r2SCAN meta-GGA predicts that Nb2TaC2 (R-3m, #166) has a formation energy of -0.65 eV per atom. r2SCAN meta-GGA predicts that GaZrS (P4/nmm) has a formation energy of -1.24 eV per atom. r2SCAN+U gives CdFeSnP3O12 (R3c, #161) a formation energy of -2.23 eV per atom. r2SCAN meta-GGA predicts that AlGa6Zr (Cmmm, #65) has a formation energy of -0.13 eV per atom. r2SCAN meta-GGA gives MnZr2Hf6 (P-62m, #189) a formation energy of 0.04 eV per atom. r2SCAN meta-GGA predicts that orthorhombic AlYbO3 has a formation energy of -3.40 eV per atom. r2SCAN meta-GGA gives HfScY2P4 (P2/m, #10) a formation energy of -1.72 eV per atom. r2SCAN+U predicts that NpMnO4 (Cmmm, #65) has a formation energy of -2.83 eV per atom.